1. α-Al2O3 [R-3c], interstitial Ni, neutral, averaged over directions: PBEsol (partly with r²SCAN force constants) + T-matrix and Boltzmann transport (remark: the same calculation in r2SCAN missed its lab check) defect concentration for a 10% reduction in lattice thermal conductivity at 300 K 1.6e+19 cm⁻³, defect concentration for a 50% reduction in lattice thermal conductivity at 300 K 2.3e+20 cm⁻³